Simulation summary

first transition state in the aqueous oxidation of the Si-Ge bond of Si(OH)2F-GeH3 (a cluster model of SiGe) by peracetic acid, 3 further explicit waters, etchant at 1 mol/L, multistep oxidation; at this point: Si-O forms and H transfer by ωB97M-V/SMD//B3LYP-D4 → bond order (Wiberg) of the Si–Ge linkage to the departing fragment 0.89, q_IAO(central Si) 1.58 e, IAO atomic charge on the departing Ge atom 0.14 e, forming-bond Si–O Wiberg index 0.21
transition state in the aqueous oxidation of the Si-Ge bond of SiH3-GeH3 (a cluster model of SiGe) by H2SO5, 3 further explicit waters, etchant at 1 mol/L, its parts already together, one-step oxidation; at this point: Si-O forms, Ge-O forms, Si-Ge breaks, O-O breaks and 2 H transfers by ωB97M-V/SMD//B3LYP-D4 → bond order (Wiberg) of the Si–Ge linkage to the departing fragment 0.76, q_IAO(central Si) 0.64 e, IAO atomic charge on the departing Ge atom 0.18 e, forming-bond Si–O Wiberg index 0.38
the first transition state in the aqueous oxidation of the Si-Ge bond of SiH(GeH3)2-GeH3 (a cluster model of SiGe) by H2O2 with NH3, 3 further explicit waters, etchant at 1 mol/L, its parts already together, multistep oxidation; at this point: Si-O forms by ωB97M-V/SMD//B3LYP-D4 → bond order (Wiberg) of the Si–Ge linkage to the departing fragment 0.97, q_IAO(central Si) 0.26 e, IAO atomic charge on the departing Ge atom 0.23 e, forming-bond Si–O Wiberg index 0.18